DFT results

amorphous In-Ga-Zn-O (In:Ga:Zn = 1:3:6), O atom (neighbours Ga at 1.84 Å (which has 4 O), Ga at 1.90 Å (4 O), Zn at 2.12 Å (4 O)), defect-free, melt-quenched sample 2, broadened by 1 eV, energy scale aligned to the experimental peak of ZnO by r2SCAN with half a core hole (remark: not checked against measurements; a learned potential made the glass) => X-ray absorption cross-section σ at O K-edge peak 1 of 2 1.42 Mb, oxygen K-edge photoabsorption cross section at peak 2 of 2 0.58 Mb
wurtzite ZnO doped with 50% Mg on the cation sites, film orientation (0001), -2% biaxial strain, Zn₂₄Mg₂₄O₄₈ simulation cell, one quasi-random structure by r²SCAN (remark: not checked against measurements) => low-frequency dielectric constant for E ⊥ c, clamped cell 6.56, clamped static relative permittivity along the c axis 7.33
Si(111), with one CH3 on each top Si atom, etch step (*Si)3Si(CH3) + HF(g) + HF(g) → (*Si)2SiF(CH3) + *SiH + HF(g) (HF breaking the Si-Si back bond, with a second HF as the proton's relay), 1.15 nm² cell by HSE06-D3(BJ)//r2SCAN+rVV10 (remark: not checked against measurements) => simultaneous adsorption energy of both reactant molecules (below zero when bound) -0.45 eV, reaction energy ΔEr (free reactants → free products) 0.32 eV, energy of reaction for the most favourable site examined, with reactants and products at infinite separation 0.17 eV, E(adsorbed products) − E(separated reactants) 0.05 eV
gaseous IrHF⁻, triplet, anion of: fluorohydridoiridium by PBE0-D3(BJ)//ωB97X-D3(BJ) (remark: the singlet is spin-contaminated, so the true gap is probably about twice this) => electronic energy of the singlet state with respect to the triplet state 0.43 eV